| crystal | space group | system | method | remark | result |
|---|---|---|---|---|---|
| Ca2CdAs2 | Cmc21 | neutral Cd vacancy, Cd-rich | r2SCAN | - | defect formation energy 2.23 eV |
| TlSe-type TlInS$_2$ | No. 140 | - | HSE06 | - | complexity factor of the holes in HSE06 1.4; hole mass in HSE06, in the lightest direction 0.46 mₑ; hole mass in HSE06, in the heaviest direction 2.36 mₑ; least vertical distance from the holes' band to the next, near its edge, in HSE06 1.01 eV; assured complexity factor of the holes in HSE06 1.4; assured density-of-states mass of the holes in HSE06 0.79 mₑ |
| Ba2CuO3 | Immm | (100) surface | r2SCAN+rVV10 | - | ionization potential 2.03 eV |
| CaO | I4/m | - | r2SCAN | - | net moment 0.00 μB per atom |
| rhombohedral palladium gallium aluminum oxide (PdGa$_5$Al$_3$O$_{14}$) | No. 146 | - | DD-r2SCANH with spin-orbit coupling | - | excess of the least direct gap over the band gap by DD-r2SCANH 0.09 eV |
| hexagonal hafnium carbide (HfC) | No. 194 | - | r2SCAN | - | theoretical band gap 0.00 eV |
| monoclinic chromium niobium sulfide (Cr$_3$Nb$_9$S$_{16}$) | No. 4 | - | r2SCAN | - | density 5.08 g/cm³; energy above competing phases 19 meV/atom; cohesive energy 5.38 eV/atom |
| cubic cesium tungsten oxide (Cs$_6$W$_2$O$_9$) | No. 225 | - | r2SCAN | - | energy of formation -2.15 eV per atom |
| monoclinic Sr$_2$HgTeO$_6$ | No. 14 | - | HSE06 | - | theoretical band gap 2.82 eV |
| rhombohedral Mn-Fe-Co compound Mn$_3$FeCo$_4$ | No. 166 | - | r2SCAN | - | spin polarisation of the current, negative for the minority spin 70 %; lowest plasma frequency of any direction 3.10 eV; highest plasma frequency of any direction 3.14 eV; resistivity times mean free path 15.4 10⁻¹⁶ Ω m²; resistivity times mean free path, along the best axis 14.9 10⁻¹⁶ Ω m²; resistivity times mean free path, along the worst axis 15.6 10⁻¹⁶ Ω m² |
| Heusler Ru$_2$VGa (110) | - | - | r2SCAN | - | surface energy 2.64 J/m² |
| monoclinic barium cadmium oxide (Ba$_2$Cd$_3$O$_5$) | No. 12 | (201) surface | r2SCAN | may be polar | surface energy 0.94 J/m² |
| rhombohedral Pt-Cu-Sn compound Pt$_2$CuSn$_4$ (10$\bar{1}$7) | No. 166 | - | r2SCAN | - | work function 4.43 eV |
| CdGaSbS | R3m | Br on S's site | a hydrogen-like model (on r2SCAN+rVV10's band mass) | a hydrogen-like estimate | defect's deepest level by HSE06, from the nearer band edge 0.01 eV; Br's donor level below the conduction-band bottom, by HSE06 0.01 eV |
| monoclinic Co-Ni-Pt compound Co$_3$NiPt$_5$ (001) | No. 5 | - | r2SCAN | - | surface energy 1.59 J/m² |
| cubic ZnIn$_2$S$_4$ | - | - | r2SCAN+rVV10 | - | bulk modulus 82 GPa |
| rhombohedral tungsten boride (WB$_2$) | No. 166 | - | r2SCAN | - | energy of formation -0.35 eV per atom |
| tetragonal Li-Ni-In compound LiNi$_6$In$_{13}$ | No. 119 | - | r2SCAN | - | bulk modulus 83 GPa |
| orthorhombic CsRbLaPd$_5$As$_2$ | No. 63 | - | r2SCAN | - | volume 24.2 Å³ per atom |
| rhombohedral V$_2$CSb | No. 166 | - | r2SCAN | - | net moment 0.00 μB per atom |
| orthorhombic CaGe$_2$O$_5$ | No. 61 | - | r2SCAN | - | shear modulus 60 GPa; Young's modulus 155 GPa |
| monoclinic tin silicide (SnSi$_9$) | No. 12 | (150) surface | r2SCAN | - | ionization potential 4.88 eV |
| tetragonal Zn$_2$SnSiAs$_4$ (114) | No. 121 | - | r2SCAN+rVV10 | may be polar | surface energy 0.91 J/m² |
| triclinic mercury vanadium oxide (HgVO$_3$) | No. 2 | - | HSE06 | - | theoretical band gap 2.74 eV |
| rhombohedral Al$_2$SbAs | No. 160 | - | r2SCAN+rVV10 | - | energy of formation -0.38 eV per atom |
| orthorhombic rubidium vanadium oxide (Rb$_3$VO$_4$) | No. 62 | - | r2SCAN | - | shear modulus 15 GPa; Young's modulus 40 GPa |
| monoclinic Zn$_2$Sb(BO$_3$)$_3$ | No. 15 | - | r2SCAN+rVV10 | - | density 5.05 g/cm³; energy above competing phases 39 meV/atom; cohesive energy 5.47 eV/atom |
| monoclinic As$_3$Se$_4$ (001) | No. 12 | - | r2SCAN+D4 | - | work function 4.68 eV |
| orthorhombic Ti-In-Ga compound Ti$_6$InGa (011) | No. 65 | - | r2SCAN | - | surface energy 1.75 J/m² |
| tetragonal tantalum vanadium carbide (TaVC$_2$) | No. 141 | - | r2SCAN | - | volume 10.2 Å³ per atom |
| triclinic scandium niobium fluoride (Sc$_2$Nb$_2$F$_{13}$) | No. 1 | - | r2SCAN | - | density 3.50 g/cm³; cohesive energy 5.53 eV/atom |
| hexagonal thallium bismuth sulfide (TlBiS$_2$) | No. 194 | (0001) surface | r2SCAN | - | surface energy 0.18 J/m² |